Simulation summary

Compound	Space group	Theory	Remark	Enthalpy of formation [eV per atom]
NaKIn2O2	Cm	MACE-MPA-0 (machine-learned potential)	-	-1.14
Co3IrNi2	#10	MS1	doubtful: it includes the strain energy of another functional's geometry	-0.03